DFT results

## Zr2CoIr3In2 (C222, #21)
mBEEF results
density of states within about 0.2 eV of the Fermi energy: 0.282 states/eV per atom

## Zr3IrRhNiAl3 (P-6, #174)
SOGGA results
density of states within about 0.2 eV of the Fermi energy: 0.472 states/eV per atom

## VMoSi2 (Pmm2), on the lattice of TiMoSi2
DFT (PBEsol) results
density of states within about 0.2 eV of the Fermi energy: 0.764 states/eV per atom
Fermi velocity averaged over the Fermi surface: 4.111 10⁵ m/s
polarization-averaged intraband plasma energy: 5.394 eV
direction-averaged resistivity scaling figure of merit (ρ_0λ): 8.529 10⁻¹⁶ Ω m²

## VMoSiGe (Pmm2, #25)
hybrid DFT (HSE06) results
remark: doubtful: it relaxed to a cell whose proportions differ from the given one's by over 8%
density of states within about 0.2 eV of the Fermi energy: 0.398 states/eV per atom

## Ca2Ga3Ge (Cm, #8)
hybrid DFT (HSE06) results
density of states within about 0.2 eV of the Fermi energy: 0.304 states/eV per atom

## FeRhNi4 (Amm2, #38)
DFT (PBEsol) results
density of states within about 0.2 eV of the Fermi energy: 0.993 states/eV per atom
spin polarisation in the vicinity of the Fermi level: -53.17 %
G_H: 93.47 GPa
aggregate Young's modulus Y (VRH): 247.1 GPa
largest local magnetic moment (spin contribution): 2.837 μ_B
Poisson's ratio from the Hill-averaged bulk and shear moduli: 0.322

## rock-salt indium monoselenide, +2.25% equibiaxial strain in (001), other strain components zero
optB88-vdW results
density of states within about 0.2 eV of the Fermi energy: 0.549 states/eV per atom
Fermi velocity averaged over the Fermi surface: 7.540 10⁵ m/s
strain energy per atom: 8.979 meV atom⁻¹
⟨σ_∥⟩ (tension positive): 2.088 GPa

## TaVAl (Imma, #74)
DFT (r2SCAN) results
density of states within about 0.2 eV of the Fermi energy: 0.724 states/eV per atom
polarization-averaged intraband plasma energy: 3.811 eV
direction-averaged resistivity scaling figure of merit (ρ_0λ): 12.66 10⁻¹⁶ Ω m²

## ZrSn5O3 (P31m)
optB88-vdW+SOC results
remark: doubtful
density of states within about 0.2 eV of the Fermi energy: 0.460 states/eV per atom

## MnNi3Ga2 (P-3m1, #164), +0.75% biaxial strain parallel to (0001)
HSEsol results
density of states within about 0.2 eV of the Fermi energy: 0.362 states/eV per atom
spin polarisation in the vicinity of the Fermi level: -36.86 %
largest local magnetic moment (spin contribution): 4.127 μ_B

## YbMn2Sb2 (P-3m1, #164)
DFT (PBEsol) results
remark: doubtful
density of states within about 0.2 eV of the Fermi energy: 0.999 states/eV per atom

## TiNbO4 (I-4m2, #119), +2% axial strain in the [001] direction
hybrid DFT (HSE06) results
density of states within about 0.2 eV of the Fermi energy: 0.137 states/eV per atom
spin polarisation in the vicinity of the Fermi level: 67.58 %
largest local magnetic moment (spin contribution): 0.640 μ_B
strain energy per atom: 1.957 meV atom⁻¹
uniaxial stress (+ tensile, − compressive): 2.538 GPa

## TaPt2Ag (P4/mmm, #123)
DFT-LDA results
density of states within about 0.2 eV of the Fermi energy: 0.637 states/eV per atom
Fermi velocity averaged over the Fermi surface: 4.090 10⁵ m/s

## Ba2FeInO6 (Fm-3m, #225)
DFT (r2SCAN) results
remark: not the ground state
density of states within about 0.2 eV of the Fermi energy: 0.141 states/eV per atom
spin polarisation in the vicinity of the Fermi level: -71.33 %

## Zr7Au (P4/mmm, #123), lattice fixed to that of Nb7Au
mBEEF results
density of states within about 0.2 eV of the Fermi energy: 0.828 states/eV per atom

## iridium monosilicide (P21/c, #14)
HSE12s results
density of states within about 0.2 eV of the Fermi energy: 0.031 states/eV per atom

## In2Al2PSb3 (R3m), -3% biaxial strain in the (0001) plane, other dimensions held
DFT-LDA results
density of states within about 0.2 eV of the Fermi energy: 0.077 states/eV per atom

## LaSn (Cmcm, #63)
SG4 results
density of states within about 0.2 eV of the Fermi energy: 0.797 states/eV per atom
Fermi velocity averaged over the Fermi surface: 3.350 10⁵ m/s

## AuPd2Al4 (Cmmm, #65)
DFT (r2SCAN) results
density of states within about 0.2 eV of the Fermi energy: 0.263 states/eV per atom

## Ti2Ni (I4/mmm)
DFT (r2SCAN) results
density of states within about 0.2 eV of the Fermi energy: 0.703 states/eV per atom
Fermi velocity averaged over the Fermi surface: 3.726 10⁵ m/s

## Ca2IrPt3 (R-3m, #166)
SCAN+rVV10 results
density of states within about 0.2 eV of the Fermi energy: 0.407 states/eV per atom

## Y3SbTe2 (P-3m1, #164)
SCAN results
density of states within about 0.2 eV of the Fermi energy: 0.479 states/eV per atom

## Sn2S2SeTe (P3m1), on the lattice of Ti2S2SeTe
DFT-LDA results
density of states within about 0.2 eV of the Fermi energy: 0.317 states/eV per atom

## BaAgAl2Si (Imm2, #44), lattice fixed to that of BaMgAl2Si
WC results
density of states within about 0.2 eV of the Fermi energy: 0.321 states/eV per atom

## YRu2P2 (I4/mmm, #139)
hybrid DFT (HSE06) results
density of states within about 0.2 eV of the Fermi energy: 0.285 states/eV per atom

## Pb3As4 (P-43m)
DFT (PBEsol) results
density of states within about 0.2 eV of the Fermi energy: 0.260 states/eV per atom
G_H: 13.44 GPa
aggregate Young's modulus Y (VRH): 34.79 GPa
C11: 41.60 GPa
C12: 21.44 GPa
C44: 16.30 GPa

## CdAl2Te4 (I422, #97)
DFT-LDA results
density of states within about 0.2 eV of the Fermi energy: 0.240 states/eV per atom

## RuZn6 (Fm-3m)
AM05 results
density of states within about 0.2 eV of the Fermi energy: 0.406 states/eV per atom

## ScZrCu2 (P4mm, #99)
DFT (PBEsol) results
density of states within about 0.2 eV of the Fermi energy: 0.873 states/eV per atom
Fermi velocity averaged over the Fermi surface: 2.785 10⁵ m/s
G_H: 45.93 GPa
aggregate Young's modulus Y (VRH): 120.3 GPa
C11: 147.0 GPa
C12: 81.15 GPa

## ordered Mg0.25Hg0.75O (Pmmm, #47)
DFT (PBEsol) results
density of states within about 0.2 eV of the Fermi energy: 0.197 states/eV per atom

## PdAl2 (Fm-3m, #225), +3.6% biaxial strain parallel to (001)
optB88-vdW results
density of states within about 0.2 eV of the Fermi energy: 0.403 states/eV per atom
Fermi velocity averaged over the Fermi surface: 10.20 10⁵ m/s
strain energy per atom: 17.73 meV atom⁻¹
⟨σ_∥⟩ (tension positive): 4.323 GPa

## C15 HfV2 (Fd-3m, #227)
rMS-RPBEl results
density of states within about 0.2 eV of the Fermi energy: 2.224 states/eV per atom